DFT results

hafnium dioxide in P4_2/nmc, -3% biaxial strain in the (001) plane; MACE-MPA-0 (machine-learned potential); energy relative to the unstrained cell 38.83 meV/atom; mean in-plane stress, positive in tension -19.24 GPa
ZnHgSe2 in P3m1, +1.6% biaxial strain in the (0001) plane, other dimensions held; DFT (PBE); energy relative to the unstrained cell 3.869 meV/atom; mean in-plane stress, positive in tension 1.581 GPa
Fe3Co in P4/mmm, +0.75% biaxial strain in the (001) plane; EAM (force field); energy relative to the unstrained cell 0.668 meV/atom; mean in-plane stress, positive in tension 1.258 GPa
W3MoS7Se in P3m1, +2% biaxial strain in the (0001) plane; optB88-vdW; energy relative to the unstrained cell 12.41 meV/atom; mean in-plane stress, positive in tension 5.118 GPa
Sn3Ge4Si3 in R3m, +5.4% shear strain between [1-100] and [0001]; DFT (PBE); energy relative to the unstrained cell 8.053 meV/atom; shear stress 1.770 GPa
tetragonal barium peroxide, +1.6% biaxial strain in the (100) plane; MACE-MPA-0 (machine-learned potential); energy relative to the unstrained cell 3.951 meV/atom; mean in-plane stress, positive in tension 2.214 GPa
Ni5CoFeMn in Pmm2, +2.4% biaxial strain in the (001) plane; PET-OMat-S (machine-learned potential); energy relative to the unstrained cell 7.212 meV/atom; mean in-plane stress, positive in tension 4.146 GPa
SiGe in P-3m1, -4.5% uniaxial strain along [0001]; DFT (PBEsol); energy relative to the unstrained cell 24.04 meV/atom; uniaxial stress, positive in tension -7.820 GPa
NiCo3GeSi3 in R3, -1% biaxial strain in the (0001) plane; GFN1-xTB (tight binding); energy relative to the unstrained cell 1.565 meV/atom; mean in-plane stress, positive in tension -2.187 GPa
Al2PAs in P3m1, +3.6% biaxial strain in the (0001) plane; PBEsol+D3(BJ); energy relative to the unstrained cell 29.16 meV/atom; mean in-plane stress, positive in tension 5.861 GPa
ZrTi2S3Se3 in P3m1, +4.5% uniaxial strain along [1-100]; rev-vdW-DF2; energy relative to the unstrained cell 12.46 meV/atom; uniaxial stress, positive in tension 4.396 GPa
ZnCdSe2 in P-4m2, +3% biaxial strain in the (001) plane; MACE-MPA-0 (machine-learned potential); energy relative to the unstrained cell 6.575 meV/atom; mean in-plane stress, positive in tension 1.284 GPa